DFT results

Crystal, Method, Remark, Result
Pm-3n V3Si(110) on Im-3m W(110), r2SCAN+rVV10, -, ideal work of separation 5.55 J/m^2; minimum atom–atom distance between film and substrate 2.41 Å; ΔΦ (V3Si relative to W) -1.11 eV
calcium(110) [Fm-3m] on top of aluminum tantalate (010) [Pbcn], r2SCAN+rVV10, -, minimum atom–atom distance between film and substrate 2.16 Å; interfacial dipole shift -0.413 eV
YGe(111) [Cmcm] on top of CaZn2P2(0001) [P-3m1], r2SCAN+rVV10, this method failed a lab check: work of separation, ideal work of separation 1.30 J/m^2
magnesium germanide (111) [Fm-3m] on top of silicon(111) [Fd-3m], r2SCAN+rVV10, -, minimum atom–atom distance between film and substrate 2.59 Å
beryllium oxide (10-10) [P6_3mc] contacted by PdCu3(111) [Pm-3m], r2SCAN+rVV10 with HSE06 band edges, this method failed a lab check: a barrier's change between two metals on one substrate, electron Schottky barrier 5.22 eV; hole Schottky barrier 4.38 eV
Fm-3m Rh(111) on Pm-3m LaZn(111), r2SCAN+rVV10, -, ideal work of separation 3.86 J/m^2; minimum atom–atom distance between film and substrate 2.51 Å; ΔΦ (Rh relative to LaZn) 1.83 eV
1L-PtTeSe/1L-ZrSSe, r2SCAN+rVV10 with HSE06 band edges, -, conduction band discontinuity ΔEc (positive if higher in PtTeSe) 0.374 eV
"ZnxCd1−xSe (x = 0.375)/Hg0.25Zn0.375Cd0.1875Mg0.1875Se heterojunction, (001) orientation, at the in-plane lattice constant of InP", HSE06 + spin-orbit coupling, -, conduction band discontinuity ΔEc (positive if higher in Hg0.25Zn0.375Cd0.1875Mg0.1875Se) -0.0987 eV; valence band discontinuity ΔEv (positive if higher in Zn0.375Cd0.625Se) -0.0455 eV; calculated energy gap of Zn0.375Cd0.625Se 1.62 eV; calculated energy gap of Hg0.25Zn0.375Cd0.1875Mg0.1875Se 1.47 eV
manganese antimonide (10-10) [P6_3/mmc] on top of Si2CN4(100) [Aea2], r2SCAN+rVV10, -, minimum atom–atom distance between film and substrate 1.94 Å; interfacial dipole shift -0.790 eV
lead tetrafluoride (001) [I4/mmm] grown on gallium oxide (100) [C2/m], r2SCAN+rVV10 with HSE06 band edges, -, valence band discontinuity ΔEv (positive if higher in PbF4) -2.84 eV; conduction band discontinuity ΔEc (positive if higher in PbF4) -3.25 eV
"AlInP2(100) [P-4m2] [zincblende (110)] grown on Ca3AsN(001) [Pnma], lattice match 2", r2SCAN+rVV10 with HSE06 band edges, -, valence band discontinuity ΔEv (positive if higher in AlInP2) 0.229 eV; conduction band discontinuity ΔEc (positive if higher in AlInP2) 0.785 eV
Im-3m Nb(111) on P-6m2 InSe(0001), r2SCAN+rVV10 with HSE06 band edges, this method failed a lab check: a barrier's change between two metals on one substrate, electron Schottky barrier 0.650 eV; hole Schottky barrier 0.451 eV